Computed values

With r2SCAN, we obtain for AgAu (Pmmn, #59) a states at the Fermi level per eV per atom of its element (Ag 4d) of 0.041 and a states at the Fermi level per eV per atom of its element (Au 5d) of 0.076.

Calculations on Y8As4S3 (C2/m, #12) with r2SCAN yield a states at the Fermi level per eV per atom of its element (Y 4d) of 0.71, a states at the Fermi level per eV per atom of its element (As 4s) of 0.003, a states at the Fermi level per eV per atom of its element (As 4p) of 0.086 and a states at the Fermi level per eV per atom of its element (S 3p) of 0.070.

With r2SCAN, we obtain for Ir2Zn3Sn2 (P63/mmc, #194) a states at the Fermi level per eV per atom of its element (Ir 5d) of 0.49, a states at the Fermi level per eV per atom of its element (Zn 3d) of 0.013, a states at the Fermi level per eV per atom of its element (Sn 5s) of 0.075 and a states at the Fermi level per eV per atom of its element (Sn 5p) of 0.49.

With r2SCAN, we obtain for Sc4Pd5Cu (P4/mmm, #123) a states at the Fermi level per eV per atom of its element (Sc 3d) of 0.65, a states at the Fermi level per eV per atom of its element (Pd 4d) of 0.21 and a states at the Fermi level per eV per atom of its element (Cu 3d) of 0.076.

Calculations on Y2MgRuC (P4/mmm, #123) with r2SCAN yield a states at the Fermi level per eV per atom of its element (Y 4d) of 0.40, a states at the Fermi level per eV per atom of its element (Ru 4d) of 0.26 and a states at the Fermi level per eV per atom of its element (C 2p) of 0.060.

With r2SCAN+rVV10, we obtain for Y6AuSb2 (P-62m) a states at the Fermi level per eV per atom of its element (Y 4d) of 0.75, a states at the Fermi level per eV per atom of its element (Au 5d) of 0.083, a states at the Fermi level per eV per atom of its element (Sb 5s) of 0.013 and a states at the Fermi level per eV per atom of its element (Sb 5p) of 0.093.

Calculations on Na4Y3PaSe8 (R-3m) with r2SCAN+rVV10 yield a states at the Fermi level per eV per atom of its element (Y 4d) of 0.66, a states at the Fermi level per eV per atom of its element (Pa 6d) of 0.71, a states at the Fermi level per eV per atom of its element (Pa 5f) of 1.89 and a states at the Fermi level per eV per atom of its element (Se 4p) of 0.046.

With r2SCAN, we obtain for YHg3 (P63/mmc) a states at the Fermi level per eV per atom of its element (Y 4d) of 1.07 and a states at the Fermi level per eV per atom of its element (Hg 5d) of 0.020.

With r2SCAN, we obtain for LaCu4Au8 (I4/mmm) a states at the Fermi level per eV per atom of its element (La 5d) of 0.53, a states at the Fermi level per eV per atom of its element (La 4f) of 0.079, a states at the Fermi level per eV per atom of its element (Cu 3d) of 0.11 and a states at the Fermi level per eV per atom of its element (Au 5d) of 0.070.

With r2SCAN, we obtain for La2Ni4PtGe3 (P-4m2) a states at the Fermi level per eV per atom of its element (La 5d) of 0.60, a states at the Fermi level per eV per atom of its element (La 4f) of 0.086, a states at the Fermi level per eV per atom of its element (Ni 3d) of 0.75, a states at the Fermi level per eV per atom of its element (Pt 5d) of 0.53, a states at the Fermi level per eV per atom of its element (Ge 4s) of 0.046 and a states at the Fermi level per eV per atom of its element (Ge 4p) of 0.51.

Calculations on Mg8Ag2Sn (Imm2) with r2SCAN yield a states at the Fermi level per eV per atom of its element (Ag 4d) of 0.022, a states at the Fermi level per eV per atom of its element (Sn 5s) of 0.046 and a states at the Fermi level per eV per atom of its element (Sn 5p) of 0.33.

With r2SCAN, we obtain for Pd2CuAu (R3m, #160) a states at the Fermi level per eV per atom of its element (Pd 4d) of 0.76, a states at the Fermi level per eV per atom of its element (Cu 3d) of 0.16 and a states at the Fermi level per eV per atom of its element (Au 5d) of 0.068.